Calculated properties

We ran PBEsol on the V-Mo-W compound VMo₂W₃ (P4/mmm) and found that its lowest optical phonon at the zone centre (negative if imaginary) is 93.97 cm⁻¹.

We ran MACE-MPA-0 (machine-learned potential) on the Ni-Cu-Al compound Ni₄CuAl₃ (P4/mmm) and found that its lowest optical phonon at the zone centre (negative if imaginary) is 106.2 cm⁻¹.

When the La-Cu-Ga compound LaCu₄Ga (Cmmm) is calculated with PET-OMAD-S (machine-learned potential), the lowest optical phonon at the zone centre (negative if imaginary) is 48.89 cm⁻¹.

When ZrMo₃CN₃ (P3m1) is calculated with PBEsol, the lowest optical phonon at the zone centre (negative if imaginary) is 132.3 cm⁻¹.

We ran HSE06 on SnSi₂Ge₂ (Cm) (at 0.5 GPa) and found that its lowest optical phonon at the zone centre (negative if imaginary) is 62.95 cm⁻¹.

When the calcium lanthanum lithium sulfide CaLaLiS₃ (C2/m) is calculated with PBEsol, the lowest optical phonon at the zone centre (negative if imaginary) is 55.65 cm⁻¹, the mean electronic relative permittivity is 6.070 and the long-wavelength refractive index (mean over directions) is 2.464.

When GaSb₂BAs₄ (P3m1) (at the lattice parameters of GaAl₂BAs₄) is calculated with r2SCAN, the lowest optical phonon at the zone centre (negative if imaginary) is -64.63 cm⁻¹.

When the cesium potassium telluride CsK₃Te₂ (P4̄m2) is calculated with PET-MAD-S 1.6 (machine-learned potential), the lowest optical phonon at the zone centre (negative if imaginary) is 45.28 cm⁻¹, the mean lattice thermal conductivity at 300 K is 0.942 W/(m K), the lattice thermal conductivity across the c axis at 300 K is 1.038 W/(m K), the lattice thermal conductivity along the c axis at 300 K is 0.752 W/(m K) and the mean lattice thermal conductivity at 300 K with a single isotope of each element is 0.945 W/(m K).

We ran PBEsol on CdAs2 (I4122) (-1.5% uniaxial strain along [110]) and found that its lowest optical phonon at the zone centre (negative if imaginary) is 46.98 cm⁻¹.

When NaAlSbH (P6₃mc) is calculated with r2SCAN, the lowest optical phonon at the zone centre (negative if imaginary) is 42.80 cm⁻¹.

When the lead germanide PbGe₄ (R3m) is calculated with PBEsol, the lowest optical phonon at the zone centre (negative if imaginary) is 25.24 cm⁻¹.

When the Sr-Y-Pt compound SrYPt₂ (Amm2) is calculated with PET-MAD-S 1.6 (machine-learned potential), the lowest optical phonon at the zone centre (negative if imaginary) is 70.28 cm⁻¹.